{"formula": "(010)-oriented orthorhombic NiFe2 surface", "sg": "Immm", "case": "5.1 Å thin film", "xc": "DFT-PBEsol", "WF [eV]": 4.64}
{"formula": "Al4As3Bi", "sg": "P3m1", "case": "neutral Al vacancy (site 3 of 4), 32-atom cell, from the pure elements", "xc": "DFT-PBE", "remark": "doubtful: it includes the strain energy of another functional's geometry", "defect formation enthalpy ΔH_f [eV]": 0.97}
{"formula": "layered α-AlLiO2", "case": "neutral Va_O, biaxial ε_∥ = -0.75% in (0001) ({111} in cubic indices), 28 atoms/cell", "xc": "HSE06@PBE", "calculated maximum bandgap in the neighbourhood of the Fermi energy [eV]": 5.415, "calculated ε(lowest unoccupied) − ε(highest occupied) [eV]": 5.415}
{"formula": "monoclinic SnGeSeTe", "sg": "Cm", "xc": "DFT-PBEsol", "remark": "doubtful: the gap is so narrow that the bands may be crossed or inverted", "calculated lowest direct bandgap [eV]": 0.238}
{"formula": "(001)-oriented B1 MgTe surface", "case": "14.9 Å thin film", "xc": "TPSS", "electron affinity [eV]": 4.26}
{"formula": "(010)-oriented orthorhombic GeSnO4 surface", "sg": "Cmmm", "case": "13.1 Å thin film", "xc": "DFT-PBE", "remark": "doubtful: it includes the strain energy of another functional's geometry", "surface energy [J/m²]": 0.93}
{"formula": "(11-20)-oriented trigonal Al2GaCu2 surface", "sg": "P3m1", "case": "6.2 Å thin film", "xc": "DFT-PBEsol", "remark": "doubtful", "electronic density of states near the Fermi level (within about 0.2 eV) [states/eV per atom]": 0.267}
{"formula": "cubic TiHfSrBaO6", "sg": "F-43m", "xc": "DFT-PBE", "remark": "doubtful: the cell and its end members may not have kept one structure", "ΔE_mix vs. R3m BaSrTi2O6 and R3m BaSrHf2O6 [meV per atom]": 5.520}
{"formula": "Ca2ZrTiO6", "sg": "C2/m", "xc": "SevenNet-l3i5 (machine-learned potential)", "formation energy [eV per atom]": -3.17}
{"formula": "rock-salt InP", "sg": "Fm-3m", "case": "(001) surface, 16.4 Å film", "xc": "vdW-DF-cx", "WF [eV]": 4.73, "experiment": "InP (zincblende, F-43m): work function = 4.65 eV"}
{"formula": "monoclinic Pt2SSe3", "sg": "Pm", "case": "two-dimensional crystal, layer number N = 1", "xc": "r2SCAN+D3(BJ)", "remark": "doubtful", "IP [eV]": 6.24}
{"formula": "monoclinic TaBiBa2O6", "sg": "C2/m", "xc": "MACE-MPA-0 (machine-learned potential)", "formation energy [eV per atom]": -2.70}